Calculated properties

Formula	Space group	System	Theory	Remark	Result
rhombohedral RbCoF₆	R3̄m, no. 166	on the lattice of RbIrF6	r2SCAN	-	mean nearest-neighbour distance 1.915 angstrom; mean bond length between the Co site and its 6 nearest neighbours 1.751 angstrom
rhombohedral Al₅P₂Sb₃	R3m, no. 160	on the lattice of Ga5P2Sb3	r2SCAN	-	mean nearest-neighbour distance 2.481 angstrom; mean bond length between the Al site and its 4 nearest neighbours 2.546 angstrom
Sr4PbS5	I4/mmm	on the lattice of Sr4CaS5	r2SCAN	-	mean nearest-neighbour distance 2.980 angstrom; mean bond length between the Pb site and its 6 nearest neighbours 2.991 angstrom
hexagonal-diamond Ge	P6₃/mmc, no. 194	+3% shear strain between [0001] and [11-20]	r2SCAN	-	mean nearest-neighbour distance 2.444 angstrom; minimum first-shell distance around Ge 2.444 angstrom; longest center-to-vertex distance in the Ge coordination polyhedron 2.470 angstrom
ScNi5	F-43m	+1.6% biaxial strain in the (111) plane, other dimensions held	r2SCAN	-	mean nearest-neighbour distance 2.471 angstrom; minimum first-shell distance around Sc 2.761 angstrom; longest center-to-vertex distance in the Sc coordination polyhedron 2.902 angstrom
orthorhombic Hf₃TiIr₄	Imm2, no. 44	-1.5% biaxial strain in the (100) plane, other dimensions held	r2SCAN	-	mean nearest-neighbour distance 2.699 angstrom; minimum first-shell distance around Hf 2.719 angstrom; longest center-to-vertex distance in the Hf coordination polyhedron 3.472 angstrom
monoclinic SnFBr	C2/m, no. 12	-	rVV10	doubtful	mean nearest-neighbour distance 2.566 angstrom; minimum first-shell distance around Sn 2.373 angstrom; longest center-to-vertex distance in the Sn coordination polyhedron 2.373 angstrom
tetragonal V₃Mo₂Rh	P4/mmm, no. 123	on the lattice of Ta3Mo2Rh	r2SCAN	-	mean nearest-neighbour distance 2.744 angstrom; mean bond length between the V site and its 14 nearest neighbours 2.958 angstrom
orthorhombic RuGa₂	Fddd, no. 70	+2.25% biaxial strain in the (001) plane, other dimensions held	r2SCAN	-	mean nearest-neighbour distance 2.571 angstrom; minimum first-shell distance around Ga 2.571 angstrom; longest center-to-vertex distance in the Ga coordination polyhedron 2.863 angstrom
MgAu2ZnSn	P3m1	on the lattice of MgAu2ZnAl	r2SCAN	-	mean nearest-neighbour distance 2.584 angstrom; mean bond length between the Sn site and its 11 nearest neighbours 2.941 angstrom
monoclinic TiRu₂CN₂	Cm, no. 8	on the lattice of TiMo2CN2	PBEsol	-	mean nearest-neighbour distance 2.088 angstrom; mean bond length between the Ru site and its 6 nearest neighbours 2.171 angstrom
monoclinic VIr	P2₁/m, no. 11	on the lattice of NbIr	PBEsol	-	mean nearest-neighbour distance 2.538 angstrom; mean bond length between the V site and its 12 nearest neighbours 2.834 angstrom